Computed values

We ran r2SCAN+rVV10//rev-vdW-DF2 on RuCl2(CO)3 adsorbed on Ru(0001) precovered with 13.8 Al per nm² (1.02 nm² cell) (remark: the same calculation in rev-vdW-DF2 missed its lab check on clean surfaces; an adsorbed state may be short-lived; it may split as it lands) and found that its E_ads (negative if bound) is -3.86 eV and its E_ads − E_ads(clean surface), positive if weaker is 1.51 eV.
When an O atom (neighbours Zn at 1.97 Å (which has 4 O), In at 2.05 Å (4 O), In at 2.17 Å (6 O), Zn at 2.44 Å (5 O); 2.22 Å from the defect) at an O vacancy (charge +2; the missing O was bonded to 2 In, 1 Ga and 1 Zn; nearest metals Zn at 2.0 Å, Ga at 2.5 Å, In at 2.6 Å, In at 2.7 Å and Ga at 2.8 Å) in a-In–Ga–Zn–O with cation ratio In:Ga:Zn = 2:1:2 (broadening of 1 eV, energy axis shifted so the ZnO peak matches experiment) is calculated with r2SCAN with a full core hole (remark: such values missed their lab check; a learned potential made the glass), the photon energy at which the O K-edge absorption cross section first reaches 0.25 Mb is 531.10 eV, the O K-edge XAS centroid (528–548 eV) is 538.04 eV, the location of the 1st of 3 maxima in the O K-edge absorption cross-section is 533.4 eV, the O K-edge NEXAFS peak energy (2nd peak out of 3) is 535.2 eV and the O K-edge XANES peak position (peak 3 of 3) is 541.4 eV.